We ran transition-state theory on rev-vdW-DF2//r2SCAN+rVV10 on MoO2Cl2 adsorbed on a full inhibitor layer of isopropanol (bound by iPrOH → C3H7O* + ½ H2; 3.9 per nm²) on clean molybdenum (110) surface (1.54 nm² cell) (remark: not checked against measurements; with estimated vibrations) and found that its Arrhenius activation energy of molecular desorption (400 °C) is 0.71 eV, its log10 of the rate constant of molecular desorption in s⁻¹ (250 °C) is 11.3 and its log10 of the rate constant of molecular desorption in s⁻¹ (400 °C) is 12.8.

We ran r2SCAN+rVV10//rev-vdW-DF2 on the reaction Al(CH3CH(CH2)CH3)3Cl* + Ti(N(CH3)2)2Cl* → Ti(CH3CH(CH2)CH3)(N(CH3)2)2Cl* + Al(CH3CH(CH2)CH3)2Cl* on Al-terminated Al3Ti(110) (remark: this method puts whole depositions too far uphill) and found that its reaction energy (each species adsorbed separately) is -0.10 eV.

When an In atom (bonded to 5 O; to 6 O without the defect; 2.41 Å from the defect) at an O vacancy holding two H (charge +2; as one H on metal and a hydroxyl; the missing O was bonded to 3 In and 1 Zn; nearest metals In at 2.0 Å, In at 2.3 Å, In at 2.4 Å, Zn at 2.4 Å and Zn at 3.0 Å) in amorphous InGaZnO4 is calculated with DFT-r2SCAN (remark: such values missed their lab check, which had only other elements; a learned potential made the glass), the quadrupole coupling C_Q of ¹¹⁵In is -127 MHz and the field-gradient asymmetry η is 0.85.

We ran r2SCAN+rVV10 on t-phase Hf0.5Zr0.5O2 (space group P42/nmc) with 3.12 cation% Si (stress-free, one quasi-random Zr16Hf15SiO64 cell) and found that its mean Bader charge of Si is 3.30 e, its mean Bader charge of Hf is 2.74 e, its mean Bader charge of Zr is 2.70 e and its mean Bader charge of O is -1.37 e.

When the reaction Ir(CO)* → Ir* + CO* on Ir(111) precovered with 5.8 CO per nm² (1.03 nm² cell) is calculated with harmonic transition-state theory on r2SCAN+rVV10//rev-vdW-DF2 (remark: the same calculation in rev-vdW-DF2 missed its lab check on clean surfaces' barriers; may be too fast, as any rise to the separated fragments isn't counted), the log10 of the forward rate constant in s⁻¹ (200 °C) is 3.7, the log10 of the forward rate constant in s⁻¹ (300 °C) is 5.2 and the log10 of the forward rate constant in s⁻¹ (400 °C) is 6.2.

We ran DFT-HSE06 on the lanthanum osmium boride LaOs2B2 (#70) (r2SCAN structure, axes a < b < c) and found that its ballistic conductance per area (across the (111) plane) is 0.248 ×10¹⁵ S/m².

We ran DFT-r2SCAN on a chlorine dopant on an oxygen site in Y3Al5O12 garnet and found that its Bader charge of the Cl atom (defect charge +1) is -0.86 e.

We ran ωB97M-V/SMD//B3LYP-D4 with no outer waters on the [In(C2H4NO2)(H2O)4]2+ cation in aqueous media (octahedral, singlet, ligand bound by 1 amine N and 1 carboxyl O; ligand, in any protonation state: glycinate) and found that its Wiberg bond order from In to the ligand's carboxyl O is 0.40, its Wiberg bond order from In to the ligand's amine N is 0.38, its lowest Wiberg bond order from In to water is 0.30 and its highest Wiberg bond order from In to water is 0.32.

When the aqueous half-reaction [CuBr(H2O)4]⁺ + e⁻ ⇌ [CuBr(H2O)3] + H2O is calculated with LC-ωPBE-D3(BJ)/SMD//B3LYP-D4 with no outer waters and a literature proton hydration energy (remark: the same calculation in ωB97M-V/SMD missed its lab check; the method's mean absolute error on like measurements is 0.44 V), the standard reduction potential vs SHE is 0.76 V.

We ran rev-vdW-DF2 on an adlayer of NO on Si-terminated tetragonal MoSi2(112) (1.24 nm² cell) (remark: the surface itself rearranges; at best metastable in rev-vdW-DF2; lies above a mixture of thinner and denser layers in rev-vdW-DF2) and found that its work function (8.1 per nm²) is 6.22 eV and its mean Bader charge per adsorbate (8.1 per nm²) is -2.15 e.

We ran scalar-relativistic CCSD(T) on a neutral Li atom interacting with a neutral Mn atom in vacuum (lowest electronic state found, head-on collision, by centre-of-mass energy) (remark: not checked against measurements; less sure, as one determinant describes the pair poorly) and found that its distance of closest approach (at 3 eV) is 1.595 Å.

When the reaction Si-CH3 + HCl → Si-Cl + CH4 of one molecule with one Si-CH3 bond in hydrogenated amorphous silicon carbide (SiC:H) with 42% H (modelled as Si40C44H60) (at the bond with the lowest transition state found) is calculated with PBE0-D3(BJ) on r2SCAN+rVV10 geometries (remark: barely checked against measurements; the glass is a bond-switching model; probably about 0.2 eV too low, to judge by coupled cluster on molecules), the activation barrier (from the molecule's lowest state beside the bond) is 1.06 eV.

When the gas-phase ion-pair formation e⁻ + MoO2(Me-amd) → MoO2⁻ + Me-amd⁺ (rearranged) + e⁻ (Me-amd: N,N'-dimethylacetamidinato) is calculated with ωB97M-V//ωB97X-D3(BJ) (remark: not checked against measurements), the thermochemical threshold energy at 0 K is 11.18 eV.

We ran r2SCAN-D4/SMD//B3LYP-D4 on H3PO4-induced splitting of GaCl2(H2O)-AsH2 (GaAs model cluster) at its Ga–As bond under aqueous conditions (3 further explicit waters, etchant at 1 mol/L, an alternative to the lowest path found, a path on which the metal first binds the new group) (remark: this method missed its lab check; the metal has fewer neighbors than in many solids, so may react far more easily than its film; the metal may hold too few waters; ωB97M-V's barriers on metals are below measured ones) and found that its Gibbs energy barrier at 25 °C (largest rise from the reactants or any minimum reached first) is 46.2 kJ/mol.

When SiOCH(CH2N(CH3)2)(CH3) adsorbed on Ni/Si-terminated NiSi(010) (axes b < a < c) is calculated with optB88-vdW//rev-vdW-DF2 (remark: the same calculation in rev-vdW-DF2 missed its lab check), the formation energy (against CH4(g), NH3(g), H2O(g), SiH4(g) and H2(g)) is 2.10 eV.

When the gas-phase reaction TaF4(NEtMe) → TaF4 + NEtMe is calculated with a collision-limit estimate on CCSD(T)//PBE0-D3(BJ) (remark: not checked against measurements), the log10 of an upper bound on the high-pressure rate constant in s⁻¹ (200 °C) is -21.0, the log10 of an upper bound on the high-pressure rate constant in s⁻¹ (300 °C) is -13.9 and the log10 of an upper bound on the high-pressure rate constant in s⁻¹ (400 °C) is -9.0.

We ran LC-ωPBE-D3(BJ)/SMD//B3LYP-D4 with no outer waters on the aqueous equilibrium [Pb(H2O)6]²⁺ + C2O4²⁻ ⇌ [Pb(C2O4)(H2O)2] + 4 H2O (ligand, in any protonation state: oxalate) (remark: the same calculation in ωB97M-V/SMD missed its lab check; the method's mean absolute error on like measurements is 8.8 log units) and found that its log10 of the binding constant at 25 °C is 17.1.

We ran transition-state theory on r2SCAN+rVV10 on the reaction O-H* + Hf(NEtMe)4 → O-Hf(NEtMe)3* + HNEtMe (Hf(NEtMe)4 = tetrakis(ethylmethylamido)hafnium) on a-Si2N2O (NH2: 1.7 nm⁻², OH: 3.4 nm⁻², NH: 3.4 nm⁻²) (1.18 nm² cell, gas at 10 Pa) (remark: this method missed its lab check on sticking probabilities; an upper limit; crowded by its periodic images; its edge-sharing tetrahedra may be unusually reactive; no saddle was found; one patch of a glass that a learned potential made; the slab has a lower form) and found that its log10 of the net rate per site in s⁻¹, ignoring competing reactions (150 °C) is 4.1, its log10 of the net rate per site in s⁻¹, ignoring competing reactions (250 °C) is 4.1, its log10 of the net rate per site in s⁻¹, ignoring competing reactions (350 °C) is 4.0 and its log10 of the net rate per site in s⁻¹, ignoring competing reactions (450 °C) is 4.0.

When tetrakis(dimethylamido)hafnium adsorbed on a full inhibitor layer of butanethiol (bound by BuSH + OH* → C4H9S* + H2O; 2.7 per nm²), less one molecule per cell, on amorphous TiO2 surface bearing 4.1 OH groups per nm² (1.46 nm² cell, gas at 10 Pa) is calculated with transition-state theory on rev-vdW-DF2//r2SCAN+rVV10 (remark: not checked against measurements; one patch of a glass that a learned potential made; with estimated vibrations), the log10 of the equilibrium fractional coverage by the intact molecule, ignoring reactions (250 °C) is -3.7.

We ran r2SCAN+rVV10//rev-vdW-DF2 on the reaction IrF3* → IrF2* + F* on Si-terminated IrSi(011) (axes b < a < c) (remark: this method puts whole depositions too far uphill) and found that its reaction energy (each species adsorbed separately) is -0.96 eV.

When Ba on Zr's site in ZrO2 (Pca21) is calculated with DD-RSH-CAM, the emission width at 300 K (electron capture at charge -1) is 0.84 eV.

When an O atom (neighbours Zn at 1.94 Å (which has 4 O), In at 2.16 Å (6 O), In at 2.21 Å (4 O), In at 2.22 Å (5 O); 2.89 Å from the defect) at an O vacancy holding two H (charge +1; as H2; the missing O was bonded to 2 In and 2 Zn; nearest metals In at 2.1 Å, Zn at 2.3 Å, In at 2.6 Å, Zn at 3.0 Å and Ga at 3.4 Å) in amorphous InGaZnO_x (In/Ga/Zn molar ratio 1/1/2) is calculated with HSE06 on r2SCAN geometries (remark: not checked against measurements; a learned potential made the glass; it may ionize in a larger cell; this form is never the stable one in HSE06), the isotropic ¹⁷O hyperfine coupling is -101 MHz, the principal ¹⁷O hyperfine value (smallest in size) is -92.0 MHz, the principal ¹⁷O hyperfine value (middle in size) is -92.0 MHz and the principal ¹⁷O hyperfine value (largest in size) is -119 MHz.

When a carbon dopant on a zirconium site in ordered Hf0.5Zr0.5O2 (#65) is calculated with DFT-HSE06, the distance from the C atom to its nearest neighbour, O (charge +4) is 1.29 Å, the displacement of the C atom from the lattice site (charge +4) is 1.21 Å, the distance from the C atom to its nearest neighbour, O (charge 0) is 1.29 Å, the displacement of the C atom from the lattice site (charge 0) is 1.22 Å, the distance from the C atom to its nearest neighbour, O (charge -2) is 1.18 Å and the displacement of the C atom from the lattice site (charge -2) is 0.70 Å.

When the reaction CHNH* → CH* + NH* on Si-terminated Mo3Si(110) is calculated with optB88-vdW//rev-vdW-DF2 (remark: not checked against measurements), the reaction energy (each species adsorbed separately) is -0.36 eV.

We ran DFT-r2SCAN on cobalt hopping between interstitial positions in monoclinic hafnium(IV) oxide (path: the lowest for long-range travel along one line, charge +2) (remark: a change of spin could lower the barrier; a rival form or path lies close; the supercell may bias an open shell's anisotropy; a doubtful electronic state; not checked against measurements) and found that its migration barrier at a hydrostatic volume change of -1.5% is 3.488 eV, its migration barrier at a hydrostatic volume change of +1.5% is 3.245 eV, its migration barrier at -2% biaxial strain in the (001) plane is 3.471 eV, its migration barrier at +2% biaxial strain in the (001) plane is 3.249 eV, its migration barrier at -1% strain under uniaxial stress along [100] is 3.385 eV and its migration barrier at +1% strain under uniaxial stress along [100] is 3.342 eV.

We ran r2SCAN+rVV10 on the reaction Al-O + H2S → Al-SH + H-O of one molecule with one Al-O bond in a-Al2O3 (at one 1.88 Å bond picked for a low transition state and for a low product, with the attacked Al bonded to 5 O, and the leaving O to 3 Al at angles of 94° and 131° to the bond) (remark: not checked against measurements; a learned potential made the glass; other bonds change too; the search is unsure in glasses with a metal) and found that its energy of the molecule beside the bond before it reacts (relative to the free gas and the empty glass) is 0.47 eV.

When a boron-on-nitrogen antisite complexed with the hydrogen interstitial in hexagonal boron nitride (at the measured lattice, charge +1, Cs symmetry, local vibrational mode: the highest of 2, mainly a stretch of B-H) is calculated with DFT-r2SCAN, the share of the mode's kinetic energy (on the defect's H) is 0.92, the share of the mode's kinetic energy (on the defect's B) is 0.07 and the angle of the motion from the c axis (for the defect's H) is 67 degrees.

When a carbon dopant on an oxygen site in beta-gallium sesquioxide (on the O site with 3 Ga neighbours at a mean 1.91 Å, net spin 1 μB at charge +3 and 0 μB at charge +2, in a metastable form at charge +2) is calculated with DFT-HSE06 (remark: it has rearranged away from the named sites; one charge is never the lowest (negative U); such energies were too low in their lab check), the vertical emission energy if radiative (electron capture at charge +3) is 0.06 eV and the vertical photoionization energy (electron release from charge +2) is 3.27 eV.

When O interstitial in amorphous In-Ga-Zn-O (In:Ga:Zn = 2:1:2) (at a site where it rests at charge 0 as a peroxide ion, with O bonded to Zn at 1.95 Å, In at 2.14 Å, and O bonded to In at 2.17 Å, In at 2.34 Å) is calculated with DFT-HSE06 (remark: a learned potential made the glass; not checked against measurements, and a related check on crystals missed; a single hole may be bound too weakly; one site in one model), the transition level below conduction band (0/-1) is 0.10 eV, the transition level below conduction band (-1/-2) is 1.04 eV, the transition level above valence band (0/-1) is 2.28 eV and the transition level above valence band (-1/-2) is 1.34 eV.

We ran RPBE on W at the Mo(110)/TiN(111) coincidence interface with Ti-terminated TiN (one solute atom per 0.98 nm², matched at 14:13 surface cells, rotated by 0.8°, TiN strained by 0.2% and -2.7%) (remark: the same calculation in r2SCAN missed its lab check; an idealized interface, with no sites tried inside the TiN) and found that its Rice-Wang change in the work of separation per solute atom (negative if embrittling) (solute on the TiN fracture surface) is 2.60 eV.

When the conversion of H3PO4 and Si2H6 to P(O)(OH)2(OSiH3) and SiH4 in an aqueous medium (undissociated molecules at 1 mol/L in pure water, no explicit solvent) is calculated with ωB97M-V/C-PCM//B3LYP-D4 (remark: checked against only a few measurements), the Gibbs energy of reaction at 25 °C is -84.3 kJ/mol.

We ran DFT-HSE06 on the chromium interstitial in magnesium monoxide (MgO) (#225) (remark: a lower state may be missing; the guest may have taken a host atom's site; this method missed its lab check on levels) and found that its zero phonon line (electron capture at charge +3) is 3.74 eV, its relaxation energy (electron capture at charge +3) is 1.86 eV, its mean phonon energy (electron capture at charge +3) is 74 meV, its lower bound on the Huang Rhys factor (electron capture at charge +3) is 25.1, its classical barrier to nonradiative capture (electron capture at charge +3) is 0.47 eV and its emission peak if radiative (electron capture at charge +3) is 1.88 eV.